Relaxed structures from a DFT study of SiH3SiH2SiH2 adsorbed on Ru/Si-terminated CsCl-type RuSi(110) precovered with 3.1 PF3 per nm²

They can include metastable forms and reference structures, such as a clean host or a free molecule. Learned potentials proposed many of the starting structures, and made any amorphous part.

A slab (F9H7P3Ru32Si35), relaxed in rev-vdW-DF2 with the first 32 atoms held:
86
Lattice="10.1525 0 0 -3.3842 9.5719 0 0 0 22.5" pbc="T T F"
Ru 0.846 1.196 6
Si 3.384 1.196 6
Ru 5.922 1.196 6
Si 8.46 1.196 6
Si 0 3.59 6
Ru 2.538 3.59 6
Si 5.076 3.59 6
Ru 7.614 3.59 6
Ru -0.846 5.982 6
Si 1.692 5.982 6
Ru 4.23 5.982 6
Si 6.768 5.982 6
Si -1.692 8.375 6
Ru 0.846 8.375 6
Si 3.384 8.375 6
Ru 5.922 8.375 6
Si 0 0 8.072
Ru 2.538 0 8.072
Si 5.076 0 8.072
Ru 7.614 0 8.072
Ru -0.846 2.393 8.072
Si 1.692 2.393 8.072
Ru 4.23 2.393 8.072
Si 6.768 2.393 8.072
Si -1.692 4.786 8.072
Ru 0.846 4.786 8.072
Si 3.384 4.786 8.072
Ru 5.922 4.786 8.072
Ru -2.538 7.179 8.072
Si 0 7.179 8.072
Ru 2.538 7.179 8.072
Si 5.076 7.179 8.072
Ru 0.828 1.22 10.126
Si 0.013 3.601 10.145
Ru -0.836 5.957 10.105
Si 1.738 5.99 10.13
Si -1.742 8.358 10.123
Ru 0.886 8.381 10.089
Si 3.375 1.179 10.176
Ru 5.925 1.213 10.194
Si 8.475 1.223 10.181
Ru 2.549 3.578 10.201
Si 5.066 3.582 10.189
Ru 7.589 3.598 10.18
Ru 4.25 5.96 10.184
Si 6.749 5.979 10.159
Si 3.4 8.392 10.16
Ru 5.892 8.401 10.156
Si 0.021 7.189 11.977
Ru -0.932 9.417 12.133
Si 0.029 0.036 12.242
Si 1.71 2.287 12.202
Si 8.397 4.803 12.161
Ru 7.575 7.121 12.165
Ru 2.577 7.235 12.221
Si 5.08 7.214 12.202
Si 1.706 9.534 12.16
Si 6.762 2.419 12.259
Ru -0.739 2.508 12.254
Si 3.345 4.723 12.271
Ru 0.856 4.924 12.323
Ru 7.701 0.101 12.359
Ru 4.159 2.258 12.396
Ru 5.859 4.738 12.396
H -2.139 6.965 13.949
H 9.255 2.457 13.979
H 2.47 7.291 13.966
Si 1.002 6.485 14.193
Si -0.933 8.031 14.158
Si 0.029 3.825 14.305
P 7.859 0.115 14.578
P 4.079 1.753 14.559
P 5.699 5.192 14.577
F 4.612 0.32 15.05
H -1.024 4.531 15.109
F 5.961 6.661 15.126
F 9.297 0.016 15.246
F 2.695 1.671 15.32
H 0.941 3.206 15.302
F 4.292 5.037 15.296
F 7.384 1.388 15.394
H -1.325 8.564 15.503
F 3.775 8.601 15.488
F 6.605 4.468 15.646
H 1.419 6.038 15.568
F 4.849 2.549 15.682

A slab (F9H7P3Ru32Si35), relaxed in rev-vdW-DF2 with the first 32 atoms held:
86
Lattice="10.1525 0 0 -3.3842 9.5719 0 0 0 22.5" pbc="T T F"
Ru 0.846 1.196 6
Si 3.384 1.196 6
Ru 5.922 1.196 6
Si 8.46 1.196 6
Si 0 3.59 6
Ru 2.538 3.59 6
Si 5.076 3.59 6
Ru 7.614 3.59 6
Ru -0.846 5.982 6
Si 1.692 5.982 6
Ru 4.23 5.982 6
Si 6.768 5.982 6
Si -1.692 8.375 6
Ru 0.846 8.375 6
Si 3.384 8.375 6
Ru 5.922 8.375 6
Si 0 0 8.072
Ru 2.538 0 8.072
Si 5.076 0 8.072
Ru 7.614 0 8.072
Ru -0.846 2.393 8.072
Si 1.692 2.393 8.072
Ru 4.23 2.393 8.072
Si 6.768 2.393 8.072
Si -1.692 4.786 8.072
Ru 0.846 4.786 8.072
Si 3.384 4.786 8.072
Ru 5.922 4.786 8.072
Ru -2.538 7.179 8.072
Si 0 7.179 8.072
Ru 2.538 7.179 8.072
Si 5.076 7.179 8.072
Ru 0.827 1.212 10.119
Si 0.008 3.596 10.138
Ru -0.836 5.96 10.103
Si 1.739 5.989 10.126
Si -1.74 8.362 10.119
Ru 0.895 8.383 10.093
Si 3.377 1.178 10.168
Ru 5.918 1.214 10.205
Si 8.468 1.215 10.18
Ru 2.545 3.583 10.196
Si 5.066 3.581 10.196
Ru 7.59 3.595 10.18
Ru 4.257 5.955 10.193
Si 6.751 5.977 10.157
Si 3.396 8.393 10.174
Ru 5.885 8.398 10.163
Si 0.031 7.182 11.968
Ru -0.922 9.419 12.124
Si 0.024 0.036 12.242
Si 1.693 2.293 12.17
Ru -0.745 2.482 12.243
Si 8.419 4.809 12.15
Ru 7.574 7.137 12.16
Ru 2.573 7.217 12.222
Si 5.087 7.193 12.23
Si 1.689 9.555 12.212
Si 6.751 2.395 12.263
Si 3.368 4.753 12.266
Ru 0.847 4.9 12.318
Ru 7.673 0.086 12.376
Ru 4.127 2.292 12.392
Ru 5.904 4.725 12.41
H -2.152 6.994 13.891
H 9.263 2.42 13.964
H 2.485 7.234 13.964
Si -0.918 8.029 14.138
Si 0.996 6.461 14.183
Si 0.028 3.79 14.297
P 7.825 0.009 14.596
P 3.797 2.06 14.577
P 5.935 5.01 14.621
F 2.522 1.289 15.114
H -1.027 4.469 15.117
H 0.94 3.16 15.288
F 4.673 5.659 15.33
F 5.782 9.03 15.25
F 6.988 5.903 15.395
F 4.84 1.278 15.478
F 7.747 1.336 15.454
F 3.573 3.313 15.516
H -1.341 8.443 15.513
F 3.448 8.727 15.482
F 6.13 3.746 15.551
H 1.4 6.02 15.564

A slab (F9H7P3Ru32Si35), relaxed in rev-vdW-DF2 with the first 32 atoms held:
86
Lattice="10.1525 0 0 -3.3842 9.5719 0 0 0 22.5" pbc="T T F"
Ru 0.846 1.196 6
Si 3.384 1.196 6
Ru 5.922 1.196 6
Si 8.46 1.196 6
Si 0 3.59 6
Ru 2.538 3.59 6
Si 5.076 3.59 6
Ru 7.614 3.59 6
Ru -0.846 5.982 6
Si 1.692 5.982 6
Ru 4.23 5.982 6
Si 6.768 5.982 6
Si -1.692 8.375 6
Ru 0.846 8.375 6
Si 3.384 8.375 6
Ru 5.922 8.375 6
Si 0 0 8.072
Ru 2.538 0 8.072
Si 5.076 0 8.072
Ru 7.614 0 8.072
Ru -0.846 2.393 8.072
Si 1.692 2.393 8.072
Ru 4.23 2.393 8.072
Si 6.768 2.393 8.072
Si -1.692 4.786 8.072
Ru 0.846 4.786 8.072
Si 3.384 4.786 8.072
Ru 5.922 4.786 8.072
Ru -2.538 7.179 8.072
Si 0 7.179 8.072
Ru 2.538 7.179 8.072
Si 5.076 7.179 8.072
Ru 0.828 1.22 10.126
Si 0.013 3.601 10.146
Ru -0.835 5.957 10.105
Si 1.738 5.991 10.13
Si -1.742 8.357 10.123
Ru 0.886 8.381 10.089
Si 3.375 1.179 10.176
Ru 5.925 1.214 10.194
Si 8.474 1.222 10.181
Ru 2.549 3.578 10.201
Si 5.065 3.581 10.19
Ru 7.589 3.598 10.18
Ru 4.251 5.959 10.184
Si 6.75 5.979 10.159
Si 3.4 8.391 10.16
Ru 5.892 8.401 10.156
Si 0.021 7.189 11.978
Ru -0.931 9.416 12.133
Si 0.03 0.037 12.242
Si 1.711 2.287 12.202
Si 8.399 4.802 12.161
Ru 7.577 7.121 12.165
Ru 2.577 7.234 12.219
Si 5.081 7.214 12.201
Si 1.706 9.534 12.16
Si 6.762 2.418 12.259
Ru -0.738 2.507 12.254
Si 3.345 4.723 12.271
Ru 0.857 4.924 12.323
Ru 7.701 0.1 12.359
Ru 4.159 2.258 12.398
Ru 5.86 4.739 12.396
H -2.135 6.965 13.95
H 9.256 2.458 13.98
H 2.468 7.286 13.966
Si 1.002 6.482 14.195
Si -0.931 8.032 14.16
Si 0.032 3.826 14.305
P 7.859 0.113 14.579
P 4.076 1.752 14.562
P 5.704 5.191 14.576
F 4.608 0.319 15.051
H -1.022 4.53 15.107
F 5.967 6.658 15.129
F 9.296 0.016 15.246
F 2.691 1.669 15.319
H 0.944 3.208 15.304
F 4.297 5.035 15.295
F 7.382 1.386 15.396
H -1.319 8.567 15.503
F 3.775 8.598 15.487
F 6.609 4.462 15.643
H 1.416 6.028 15.568
F 4.843 2.546 15.688

A slab (F9P3Ru32Si32), relaxed in rev-vdW-DF2 with the first 32 atoms held:
76
Lattice="10.1525 0 0 -3.3842 9.5719 0 0 0 22.5" pbc="T T F"
Ru 0.846 1.196 6
Si 3.384 1.196 6
Ru 5.922 1.196 6
Si 8.46 1.196 6
Si 0 3.59 6
Ru 2.538 3.59 6
Si 5.076 3.59 6
Ru 7.614 3.59 6
Ru -0.846 5.982 6
Si 1.692 5.982 6
Ru 4.23 5.982 6
Si 6.768 5.982 6
Si -1.692 8.375 6
Ru 0.846 8.375 6
Si 3.384 8.375 6
Ru 5.922 8.375 6
Si 0 0 8.072
Ru 2.538 0 8.072
Si 5.076 0 8.072
Ru 7.614 0 8.072
Ru -0.846 2.393 8.072
Si 1.692 2.393 8.072
Ru 4.23 2.393 8.072
Si 6.768 2.393 8.072
Si -1.692 4.786 8.072
Ru 0.846 4.786 8.072
Si 3.384 4.786 8.072
Ru 5.922 4.786 8.072
Ru -2.538 7.179 8.072
Si 0 7.179 8.072
Ru 2.538 7.179 8.072
Si 5.076 7.179 8.072
Ru 0.841 1.196 10.083
Ru 2.602 3.55 10.143
Ru 7.559 3.624 10.15
Ru 4.281 5.946 10.149
Ru -0.844 5.975 10.068
Si -1.686 8.373 10.147
Ru 0.854 8.383 10.075
Ru 5.853 8.419 10.133
Si 3.368 1.171 10.171
Ru 5.93 1.199 10.183
Si 8.474 1.222 10.178
Si 0.004 3.593 10.163
Si 5.079 3.59 10.201
Si 1.686 5.981 10.168
Si 6.787 6.008 10.166
Si 3.361 8.35 10.178
Ru -0.839 2.41 12.109
Ru 0.851 4.782 12.103
Ru -2.512 7.212 12.077
Ru 2.501 7.16 12.114
Ru -0.864 9.545 12.097
Si 1.656 2.391 12.227
Si 6.776 2.396 12.231
Si -1.635 4.815 12.231
Si 5.064 7.181 12.189
Si 1.675 9.527 12.192
Si 0.017 0.019 12.265
Ru 4.216 2.349 12.346
Si 3.365 4.786 12.28
Ru 4.236 9.562 12.35
Ru 5.953 4.835 12.36
Si -0.013 7.147 12.358
P 3.894 2.127 14.532
P 6.282 5.088 14.549
P 4.248 9.512 14.56
F 3.273 0.782 15.085
F 7.029 6.384 15.058
F 2.933 3.116 15.301
F 5.193 8.497 15.315
F 2.922 9.155 15.341
F 8.034 1.229 15.371
F 7.15 4.049 15.358
F 5.111 2.211 15.536
F 5.049 5.162 15.532
